Computed values

B20 MnSi (space group P213), (001) surface, 4.5 Å film by DFT-PBE -> specific surface energy 2.00 J/m²
CoNiCu (space group Imm2, #44), (010) slab, 8.8 Å slab by EAM (force field) -> specific surface energy 1.82 J/m²
α-cristobalite GeO2 (space group P41212), (001) surface, 9.1 Å film by revPBE+D3 (remark: doubtful: it includes the strain energy of another functional's geometry) -> specific surface energy 1.40 J/m²
AlB2-type LuB2 (space group P6/mmm), (11-20) surface, 11.3 Å film by rev-vdW-DF2 (remark: doubtful: it includes the strain energy of another functional's geometry) -> specific surface energy 2.75 J/m²
α-calcium hydride, (010) slab, 8.9 Å slab by WC (remark: doubtful: it includes the strain energy of another functional's geometry) -> specific surface energy 0.74 J/m²
Ta3CN2 (space group Amm2), (010) surface, 18.5 Å film by DFT-PBEsol (remark: doubtful: it includes the strain energy of another functional's geometry) -> specific surface energy 3.37 J/m²
YTaO4 (yttrium tantalate) (space group P21, #4), (100) slab, 15.3 Å slab by DFT-PBE (remark: doubtful: it includes the strain energy of another functional's geometry) -> specific surface energy 1.05 J/m²
ScVMnCo (space group P4mm, #99), (110) slab, 4.1 Å slab by AM05 (remark: doubtful: it includes the strain energy of another functional's geometry) -> specific surface energy 2.22 J/m²